(111) Sr$_2$Ag$_2$BiAs surface (space group Pmmn) / r2SCAN+rVV10 / surface energy 0.77 J m⁻²
(111) alpha-iron disilicide surface / r2SCAN / surface energy 1.94 J m⁻²
Ca2MnRuO6 (space group P21/c), (001) surface / r2SCAN / surface energy 1.30 J m⁻²
(101) GeSeS$_2$ surface (space group P2$_1$2$_1$2$_1$) / r2SCAN / surface energy 0.31 J m⁻²
(01-11) CoNi$_2$ surface (space group P-3m1) / r2SCAN / surface energy 2.21 J m⁻²
MnFe6Ni (space group P-6m2), (10-10) surface / r2SCAN / surface energy 2.04 J m⁻²
(20-21) YFe$_3$Si$_2$ surface (space group P6/mmm) / r2SCAN / surface energy 1.94 J m⁻²
NaLiCdGe (space group Pnma), (100) surface / r2SCAN / surface energy 0.33 J m⁻²
LiInAlSi2N5 (space group P21), (10-1) surface / r2SCAN / surface energy 1.76 J m⁻²
(210) Mn$_3$Ir$_2$Al surface (space group Fd-3m) / r2SCAN / surface energy 1.96 J m⁻²
(111) Heusler Co$_2$TiSn surface (space group Fm-3m) / r2SCAN / surface energy 2.56 J m⁻²
(112) Li$_2$LaV$_2$O$_6$ surface (space group P4/mmm) / r2SCAN / surface energy 1.22 J m⁻²